Computed values

PBEsol gives Sr2Ca4TeS5 (C2) a mean electronic relative permittivity of 5.413 and a long-wavelength refractive index (mean over directions) of 2.327. HSE06 predicts that VCu (P4/mmm) (on the lattice of VPt) (remark: without LO-TO splitting) has a highest zone-center phonon frequency of 217 cm⁻¹. MACE-MPA-0 (machine-learned potential) gives Ca2ZrSnN4 (P2/m) a volume of 13.5 Å³ per atom. HSE06 predicts that Mg2SO (Cmmm) has a formation energy of -2.04 eV per atom. LAK gives ordered Ga0.25Al0.75N (P-43m) (+1.5% biaxial strain in the (001) plane) a volume of 11.0 Å³ per atom. HSE06 gives half-Heusler TiIrAs (at 8 GPa) a calculated band gap of 1.84 eV. SCAN+rVV10 predicts that ordered LaYTe0.5Se1.5At2 (Cm) has a hole mass (harmonic mean over directions) of 0.582 m_e and an energy of mixing from La4TeSe3At4 and Y4TeSe3At4 in the Cm structure of 10.20 meV/atom. HISS+SOC gives PbZn3Te4 (P-43m) a calculated band gap of 0.58 eV.